compound; space group; system; functional; remark; total magnetic moment per atom [Bohr magnetons per atom]
CuAgCo; No. 156; -; DFT (PBEsol); not the ground state; 0.53
MnCu₂Br₆; -; two-dimensional crystal; DFT-LDA; -; 0.33
AgFeTiO4; Imma; -; PBE+U; -; 0.00
Ba₂FeNbO₆ (barium iron niobate); No. 38; (001)-plane biaxial strain: -1.5%, cell clamped out of plane; DFT (PBE); -; 0.41
orthorhombic calcium manganite; -; AFM, alternating (110) planes; mBJ; -; 0.00
CoMnCsF₅; No. 74; -; PBE+U; -; 0.25
V₃Ge; No. 223; lattice parameters set to Cr₃Ge values; DFT (PBEsol); -; 0.00
BiMnCs; No. 129; -; DFT (PBE); -; 0.00
Ca7CoPb2O12; C2; -; PBE+U; -; 0.14
TiFe₂BaO₆; No. 146; lattice parameters set to BaFe₂HfO₆ values; r2SCAN meta-GGA; -; 0.00
NiFe₃B₂; No. 42; [001], [100] shear strain component = +3.38%; DFT (PBEsol); -; 0.98
Sr2Mn3CuO6; Fmmm; -; PBE+U; -; 0.83
MnLi₄TeO₆; No. 5; -; PBE+U; -; 0.00
CoLiF₄; No. 14; uniaxially strained by -1% along [010]; DFT (PBE); -; 0.00
NiSnNb2O8; C2/m; -; DFT (PBE); -; 0.17
TaFeS₄; No. 187; (0001)-plane biaxial strain: +4.5%, cell clamped out of plane; rev-vdW-DF2; -; 0.26